| Crystal | Space group | Functional | Result |
|---|---|---|---|
| GaAu3Ca2 | Pmm2, orthorhombic | r²SCAN | Ca 3d partial density of states at the Fermi level per eV per Ca atom 0.43; Au 5d partial density of states at the Fermi level per eV per Au atom 0.071; Ga 4s partial density of states at the Fermi level per eV per Ga atom 0.063; Ga 4p partial density of states at the Fermi level per eV per Ga atom 1.00 |
| Sr2Zn3AlSn4 | P-4m2 | r²SCAN | Sr 4d partial density of states at the Fermi level per eV per Sr atom 0.14; Zn 3d partial density of states at the Fermi level per eV per Zn atom 0.006; Al 3p partial density of states at the Fermi level per eV per Al atom 0.14; Sn 5s partial density of states at the Fermi level per eV per Sn atom 0.047; Sn 5p partial density of states at the Fermi level per eV per Sn atom 0.20 |
| ReRbCl6 | R-3, rhombohedral | r2SCAN+rVV10 | Re 5d partial density of states at the Fermi level per eV per Re atom 1.65; Cl 3p partial density of states at the Fermi level per eV per Cl atom 0.27 |
| Zn5AuY2 | Cmcm, orthorhombic | r²SCAN | Y 4d partial density of states at the Fermi level per eV per Y atom 0.97; Au 5d partial density of states at the Fermi level per eV per Au atom 0.068; Zn 3d partial density of states at the Fermi level per eV per Zn atom 0.009 |
| Zn11RhCa | C2/m, monoclinic | r²SCAN | Ca 3d partial density of states at the Fermi level per eV per Ca atom 0.87; Rh 4d partial density of states at the Fermi level per eV per Rh atom 0.58; Zn 3d partial density of states at the Fermi level per eV per Zn atom 0.010 |
| IrNb2S6 | C2/m, monoclinic | r2SCAN+rVV10 | Ir 5d partial density of states at the Fermi level per eV per Ir atom 0.049; Nb 4d partial density of states at the Fermi level per eV per Nb atom 0.44; S 3p partial density of states at the Fermi level per eV per S atom 0.074 |
| CuRh2Ba2 | Immm, orthorhombic | r²SCAN | Ba 5d partial density of states at the Fermi level per eV per Ba atom 0.42; Rh 4d partial density of states at the Fermi level per eV per Rh atom 0.84; Cu 3d partial density of states at the Fermi level per eV per Cu atom 0.40 |
| Ti4ZnGeN2 | P-6m2 | r²SCAN | Ti 3d partial density of states at the Fermi level per eV per Ti atom 0.83; Zn 3d partial density of states at the Fermi level per eV per Zn atom 0.025; Ge 4s partial density of states at the Fermi level per eV per Ge atom 0.031; Ge 4p partial density of states at the Fermi level per eV per Ge atom 0.27; N 2p partial density of states at the Fermi level per eV per N atom 0.058 |
| Sn4Rh2Ni | C2/m, monoclinic | r²SCAN | Ni 3d partial density of states at the Fermi level per eV per Ni atom 0.42; Rh 4d partial density of states at the Fermi level per eV per Rh atom 0.36; Sn 5s partial density of states at the Fermi level per eV per Sn atom 0.052; Sn 5p partial density of states at the Fermi level per eV per Sn atom 0.29 |
| Zn2Ni5B2 | Cmce, orthorhombic | r²SCAN | Ni 3d partial density of states at the Fermi level per eV per Ni atom 0.45; Zn 3d partial density of states at the Fermi level per eV per Zn atom 0.005; B 2p partial density of states at the Fermi level per eV per B atom 0.21 |
| Ag7ZnF12 | R-3 | r²SCAN | Ag 4d partial density of states at the Fermi level per eV per Ag atom 0.54; Zn 3d partial density of states at the Fermi level per eV per Zn atom 0.007; F 2p partial density of states at the Fermi level per eV per F atom 0.15 |
| Ru3ZrSc2Ge3 | Amm2, orthorhombic | r²SCAN | Sc 3d partial density of states at the Fermi level per eV per Sc atom 0.34; Zr 4d partial density of states at the Fermi level per eV per Zr atom 0.50; Ru 4d partial density of states at the Fermi level per eV per Ru atom 0.51; Ge 4s partial density of states at the Fermi level per eV per Ge atom 0.017; Ge 4p partial density of states at the Fermi level per eV per Ge atom 0.16 |
| Ag3La2 | I4/mmm, tetragonal | r²SCAN | La 5d partial density of states at the Fermi level per eV per La atom 1.23; La 4f partial density of states at the Fermi level per eV per La atom 0.13; Ag 4d partial density of states at the Fermi level per eV per Ag atom 0.055 |
| IrFe3Ta2 | P6_3/mmc, hexagonal | r²SCAN | Ta 5d partial density of states at the Fermi level per eV per Ta atom 1.07; Fe 3d partial density of states at the Fermi level per eV per Fe atom 0.59; Ir 5d partial density of states at the Fermi level per eV per Ir atom 0.49 |
| Y2Pd3Ga9 | C2/c | r²SCAN | Y 4d partial density of states at the Fermi level per eV per Y atom 0.71; Pd 4d partial density of states at the Fermi level per eV per Pd atom 0.34; Ga 4s partial density of states at the Fermi level per eV per Ga atom 0.13; Ga 4p partial density of states at the Fermi level per eV per Ga atom 0.22 |
| Y3Zn3Si | Imm2 | r²SCAN | Y 4d partial density of states at the Fermi level per eV per Y atom 1.17; Zn 3d partial density of states at the Fermi level per eV per Zn atom 0.016; Si 3p partial density of states at the Fermi level per eV per Si atom 0.17 |